First-principles data

compound	system	functional	remark	E_pot − E_pot(slab at rest, projectile at ∞) [eV]
initially clean Si(100)-p(2×2) buckled-dimer surface with Cl at a coverage of 10.2 × 10¹⁴ cm⁻²	one impact of a neutral 25 eV Xe atom, incident along the surface normal, on a trajectory passing 1.55 Å from the Cl atom 0.7 Å below the top and 1.81 Å from the Cl atom 1.9 Å below the top, substrate at 0 K, at the moment of maximum force on the projectile	DFT-r2SCAN	not checked against measurements; one trajectory, not a mean	4.46
monolayer graphene in vacuum	one impact of a neutral 25 eV H atom, normal incidence, aim line 1.10 Å off one topmost C and 1.11 Å off a second topmost C, 0 K, frame of greatest force on the projectile	PBEsol on r2SCAN geometries	not checked against measurements; one trajectory, not a mean	2.55